Simulation summary

According to PBEsol, the (100) surface of PtNi6 (C2/m) (15.0 Å film) has a density of states within about 0.2 eV of the Fermi energy of 1.672 states/eV per atom, a spin polarization near EF of -74.35 % and a maximum local spin moment of 0.739 Bohr magnetons.
At the RPBE level, La2AgCuSi2 (P-6m2) shows a density of states within about 0.2 eV of the Fermi energy of 0.608 states/eV per atom.
According to revPBE, the (010) surface of GeSi4C (Imm2) (5.5 Å film) has a density of states within about 0.2 eV of the Fermi energy of 0.343 states/eV per atom.
According to LDA, PbTi3(0001) surface (P63/mmc) (film thickness 4.7 Å) has a density of states within about 0.2 eV of the Fermi energy of 1.921 states/eV per atom.
According to PBE, TiTaC(11-20) surface (R3m) (film thickness 6.2 Å) has a density of states within about 0.2 eV of the Fermi energy of 0.902 states/eV per atom.
According to PBE, a film with its surfaces parallel to the (10-10) planes of Ta2WN3 (film thickness ~9 Å, plane indexed on the ordered lattice, C replacing the outermost N atoms) has a density of states within about 0.2 eV of the Fermi energy of 0.473 states/eV per atom.
According to revPBE, RuIr (Pmmn) has a density of states within about 0.2 eV of the Fermi energy of 0.921 states/eV per atom and an average vF of 5.071 10⁵ m/s.
According to PBEsol, the (110) surface of Li2AgGe (Fm-3m) (4.4 Å film) has a density of states within about 0.2 eV of the Fermi energy of 0.465 states/eV per atom.
At the revPBE level, a (001) film of AuO2 (about 7 Å thick, with Ag for the outermost Au) shows a density of states within about 0.2 eV of the Fermi energy of 1.643 states/eV per atom.
According to AM05, ordered W0.8Mo0.2 (R-3m) has a density of states within about 0.2 eV of the Fermi energy of 0.447 states/eV per atom.
According to PBE+D3, a sheet of CdGeI6 (P312) (4 layers) (remark: doubtful) has a density of states within about 0.2 eV of the Fermi energy of 0.378 states/eV per atom.
According to rev-vdW-DF2, a film with its surfaces parallel to the (110) planes of Ra (≈11 Å thick, Ra → Mo substitution at the outermost Ra sites) has a density of states within about 0.2 eV of the Fermi energy of 1.004 states/eV per atom, a spin polarization near EF of -55.69 % and a maximum local spin moment of 3.989 Bohr magnetons.
At the r²SCAN+rVV10 level, a 2D form of NbMoS4 (Cm) (1 ML) shows a density of states within about 0.2 eV of the Fermi energy of 0.440 states/eV per atom.
According to WC, B20 CrSi(001) surface (film thickness 9.1 Å) (remark: doubtful) has a density of states within about 0.2 eV of the Fermi energy of 0.991 states/eV per atom.
At the vdW-DF-cx level, hcp Cu(0001) surface (film thickness 12.6 Å) shows a density of states within about 0.2 eV of the Fermi energy of 0.348 states/eV per atom.
According to rev-vdW-DF2, a 2D form of CuSnO2 (P4mm) (4-layer stack) (remark: doubtful) has a density of states within about 0.2 eV of the Fermi energy of 0.332 states/eV per atom.